Compound  Symmetry  Theory  Remark  E_mix (ref. Ni₃Fe and Pd₃Fe, both Pm3̄m) [meV per atom]
NiPd₂Fe  No. 123  EAM (force field)  doubtful: the cell and its end members may not have kept one structure  29.26